Calculated properties

## a-Ta2O5 slab with 4.7 surface OH per nm², reaction O-H* + HfCp(NMe2)3 → O-Hf(C5H5)(NMe2)2* + HNMe2 (HfCp(NMe2)3 = (cyclopentadienyl)tris(dimethylamido)hafnium), slab cell with a surface area of 1.27 nm²
r²SCAN+rVV10 results
remark: one patch of a glass that a learned potential made; the slab has a lower form
final-state (FS) bond length of the new Hf–O bond: 2.02 Å

## β-Si3N4(0001) with 6.0 surface OH and 6.0 surface NH species per square nanometre, reaction O-H* + Hf(NMe2)4 → O-Hf(NMe2)3* + HNMe2 (first ligand exchange), lateral cell area of 1.50 nm²
r²SCAN+rVV10 results
formed Hf-O bond length in the final state (FS): 2.03 Å

## α-cristobalite SiO2(101) with single silanols (one OH per surface Si) at 4.9 per nm², reaction O-H* + HfCp2Cl2 → O-Hf(C5H5)2Cl* + HCl (first ligand exchange), lateral cell area of 1.63 nm²
r²SCAN+rVV10 results
formed Hf-O bond length in the final state (FS): 1.98 Å

## m-HfO2(-111) surface with mixed hydroxylation, 2.3 bridging and 2.3 terminal OH per nm², reaction O-H* + HfCp(NMe2)3 → O-Hf(NMe2)3* + CpH (first ligand exchange), lateral cell area of 1.31 nm²
r²SCAN+rVV10 results
formed Hf-O bond length in the final state (FS): 1.92 Å